{"compound": "tBuOH adsorbed on α-cristobalite SiO2(101) with 2.4 OSiMe3 and 2.4 OH per nm²", "system": "coverage 0.61 × 10¹⁴ cm⁻², molecular state", "method": "r²SCAN+rVV10", "remark": "distant slab atoms move, so it may depend on the cell's size; one of several forms of this termination", "net Bader charge on the adsorbate [e]": 0.02, "vacuum level shift on adsorption [eV]": -0.06}
{"compound": "AlMe2(OiPr) adsorbed on Si(100)-(2×1), with one Cl on each dimer atom", "system": "coverage 0.85 × 10¹⁴ cm⁻², molecular state", "method": "r²SCAN+rVV10", "remark": "at best metastable, as a reacted form is lower in r2SCAN+rVV10", "net Bader charge on the adsorbate [e]": 0.01, "vacuum level shift on adsorption [eV]": 0.11}
{"compound": "N2O adsorbed on Ru(0001), with a quarter layer of O in hcp hollows (2×2)", "system": "coverage 0.99 per nm², intact", "method": "r²SCAN+rVV10", "remark": "at best metastable, as a reacted form is lower in r2SCAN+rVV10", "net Bader charge on the adsorbate [e]": -0.11, "work function change on adsorption [eV]": -0.22}
{"compound": "TaCp(CO)4 adsorbed on Al-terminated Al3Ta(110) precovered with 17.2 Al per nm²", "system": "surface cell area 1.86 nm²", "method": "rev-vdW-DF2", "net Bader charge on the adsorbate [e]": -2.39, "work function change on adsorption [eV]": -0.48, "highest harmonic wavenumber of the adsorbate [cm-1]": 3157}
{"compound": "SiMe2(NMe2)2 adsorbed on bare rutile SnO2(110)", "system": "coverage 0.78 × 10¹⁴ cm⁻², molecular state", "method": "r²SCAN+rVV10", "remark": "at best metastable, as a reacted form is lower in r2SCAN+rVV10", "net Bader charge on the adsorbate [e]": 0.30, "vacuum level shift on adsorption [eV]": -1.75}
{"compound": "CO on the bare (110) surface of rutile TiO2", "system": "coverage 0.87 × 10¹⁴ cm⁻², molecular state", "method": "r²SCAN+rVV10", "net Bader charge on the adsorbate [e]": 0.03, "vacuum level shift on adsorption [eV]": -0.27}
{"compound": "CHCHCO on Cu(111)", "method": "rev-vdW-DF2", "net Bader charge on the adsorbate [e]": -0.59, "work function change on adsorption (one adsorbate per 0.9 nm²) [eV]": -0.08, "highest harmonic wavenumber of the adsorbate [cm-1]": 2996}
{"compound": "Ti(OMe)4 adsorbed on bare Mo(110)", "system": "coverage 0.89 × 10¹⁴ cm⁻², molecular state", "method": "r²SCAN+rVV10", "net Bader charge on the adsorbate [e]": -0.96, "work function change on adsorption [eV]": -1.46}